Simulation summary

Q: What does optB88-vdW on rev-vdW-DF2 geometries give for an ordered monolayer of the alkyne C8H6 (R-C≡CH → RCC* + ½ H2, R = phenyl) on uncoated NiAl(110) substrate (areal density 4.33 nm⁻², 2-molecule supercell) (remark: not checked against measurements; noisy by about 0.05 eV)?
A: The WF of the uncoated surface is 4.88 eV.

Q: What does TASK give for W_Si near the Si<sub>4</sub>O<sub>5</sub>N<sub>2</sub>/Si(001) interface (mixed N/O coordination (1 N, 3 O), 1.4 Å inside a-Si<sub>4</sub>O<sub>5</sub>N<sub>2</sub> from interface 2) (remark: one site in one model; shallow levels aren't counted; includes a wider rearrangement of the stack; its rebonding leaves an atom further out short of a bond)?
A: The equilibrium charge state at E<sub>F</sub> = E<sub>VBM</sub> of Si is 1 e and the q(E<sub>F</sub> = E<sub>C</sub>), Si is -1 e.